{"compound": "In₃PAs₂", "space_group": "P3̄m1", "method": "PBEsol+D3", "energy of formation [eV per atom]": -0.08}
{"compound": "LuLi6Se8", "space_group": "Fm-3m", "method": "r2SCAN", "energy of formation [eV per atom]": -0.71}
{"compound": "Cs2TaBr6", "space_group": "Fm-3m", "method": "WC", "energy of formation [eV per atom]": -1.66}
{"compound": "Ag₂CdGeSSe₃", "space_group": "Cm", "method": "r2SCAN", "energy of formation [eV per atom]": -0.38}
{"compound": "Cd4S3Se", "space_group": "Pc", "method": "PBEsol", "energy of formation [eV per atom]": -0.60}
{"compound": "K2ZnCl2Br2", "space_group": "I4/mmm", "method": "PBEsol", "energy of formation [eV per atom]": -1.57}
{"compound": "Ti₄InSiC₂", "space_group": "P6̄m2", "method": "r2SCAN+SOC", "energy of formation [eV per atom]": -0.86}
{"compound": "MgY₂Zn₂Cd₂", "space_group": "P1", "method": "r2SCAN", "energy of formation [eV per atom]": -0.33}